crystal & method & remark & excess energy of In on a substitutional site over the most favorable In configuration there [eV] & ΔE(In_Cu–V_Cu) vs. the lowest-energy In configuration there [eV] \\
\hline
In migration in bulk Cu & RPBE & the same calculation in r2SCAN missed its lab check & 0.00 & 0.75 \\